Sc2In3Al3S12 (space group P312) by r2SCAN → modulus of rigidity (G) 9 GPa, elastic modulus 23 GPa